Computed values

compound  space group  system  expt.  method  remark  result
hexagonal Al1 Hf4 N3  P63/mmc, no. 194  under biaxial strain of +1% in the (0001) plane, other dimensions fixed  -  PET-OMAD-S (machine-learned potential)  -  energy relative to the unstrained cell 3.602 meV/atom; mean in-plane stress, positive in tension 4.215 GPa
24R-ZnS  R3m  +1% uniaxial strain along [0001]  unstrained ZnS (21R, R3m): a = 3.82, c = 65.52 Å (hexagonal axes); unstrained ZnS (wurtzite, P63mc): density = 4.1 g/cm³ (300 K)  DFT (PBEsol)  -  lattice constant a 3.779 Å; lattice constant c 75.06 Å; density 4.184 g/cm³; mean distance to the nearest neighbour 2.323 Å; shortest distance from S to its first shell of neighbours 2.322 Å; longest distance from S to its first shell of neighbours 2.334 Å
hexagonal Fe2 Mn1 Pd1  P-6m2, no. 187  with the lattice vectors of MnFe2Co  -  DFT (PBE)  -  mean distance to the nearest neighbour 2.365 Å; mean distance from the Pd site to its 12 nearest neighbours 2.529 Å
monoclinic Au2 Bi1 S4 Sb1  Cc, no. 9  +1% strain applied along the [001] axis  -  DFT (PBE)  -  volume 34 Å³/atom
monoclinic Ge1 O4 Zr1  P2/c, no. 13  -  -  DFT (PBEsol)  -  computed smallest direct gap 3.373 eV
W4FeNiP6  C2/m  -  -  DFT (PBE)  -  formation energy -0.4 eV/atom
hexagonal Fe6 Ga1 Sb1  P-6m2, no. 187  FM spin arrangement  -  DFT (PBEsol)  -  density of states within about 0.2 eV of the Fermi level 0.708 states/eV per atom; spin polarisation near the Fermi level -14.91 %; largest spin moment on one atom 2.300 μB
hexagonal Mo1 Te4 W1  P-6m2, no. 187  -  -  r2SCAN+rVV10  doubtful  hole mass (harmonic mean over directions) 1.284 m_e
MnFeCoNi  Pmmm  -  MnFeCoNi (fcc, Fm-3m): saturation moment per atom = 0.19 μB (as-cast, not at 0 K)  DFT (PBEsol)  -  magnetic moment 2.2 μB/atom
orthorhombic O13 Pb4 Sb2 Zr2  Imm2, no. 44  under 3 GPa  -  DFT (r2SCAN)  -  volume 14 Å³/atom
full-Heusler Co2FeIn  -  -  -  DFT (PBEsol)  -  formation energy 0.1 eV/atom
hexagonal Ge1 Pd4 Pt1  P-6m2, no. 187  -  -  MACE-MPA-0 (machine-learned potential)  -  formation energy -0.2 eV/atom